Simulation summary

formula & space group & system & theory & result \\
\hline
lead(II,IV) oxide & No. 55 & - & HISS & CBM effective mass 0.48 mₑ \\
Ga2STe2 & C2/m & +2.4% shear strain between [001] and [010] & r²SCAN+D3(BJ) & directionally averaged hole effective mass (harmonic mean) 0.406 mₑ; strain energy Es 0.479 meV/atom; shear stress component 0.212 GPa \\
Nb2PdS4 & C2/m & - & PET-MAD-S 1.6 (machine-learned potential) & lowest zone-center optical phonon frequency (negative if imaginary) 80.21 cm^-1 \\
Ni₂In₂Co & No. 107 & - & DFT-r2SCAN & DOS near EF (about ±0.2 eV) 0.628 states/eV per atom; degree of spin polarisation around EF -34.60 %; max. atomic spin moment ms 1.729 μ_B \\
PtSrO₃ & No. 182 & - & DFT-PBEsol & V/N 15 Å³ per atom \\
Cr4Cu2CN & Pmm2 & +1.5% uniaxial strain along [001], other dimensions held & PBEsol+DMFT & calculated band gap Eg 0.0 eV \\
ε-dititanium nitride & - & -4.5% [001] uniaxial strain & DFT-HSE06 & calculated band gap Eg 0.0 eV \\
Ni5Al6 & Immm & - & EAM (force field) & G_VRH 60.96 GPa; Hill-averaged Young's modulus 161.4 GPa; Poisson's ratio νH in the Hill approximation 0.324; longitudinal sound speed in the polycrystalline material 6.453 km/s; vt (polycrystal) 3.296 km/s; elastic Debye temperature θD 476.9 K \\